* Hf (P63/mmc), Pd on Hf's site at the I2 stacking fault on (0001): DFT (r2SCAN) d<sub>NN</sub>(Pd), site closest to fault plane 3.058 Å, Pd nearest-neighbour distance far from the fault plane 3.066 Å, relaxation volume far from the fault -9.3 Å³